Simulation summary

We ran r²SCAN on Ti6InSb (Pm-3) and found that its crystallographic density D_x is 5.96 g/cm3, its energy relative to the most stable decomposition products is 1 meV/atom, its cohesive energy (E_coh) is 4.45 eV per atom and its electronic DOS g(E_F) is 0.67 per eV per atom. When Mg3MnTe4 (I-42m) is calculated with r²SCAN, the crystallographic density D_x is 3.98 g/cm3, the energy relative to the most stable decomposition products is 11 meV/atom and the cohesive energy (E_coh) is 3.12 eV per atom.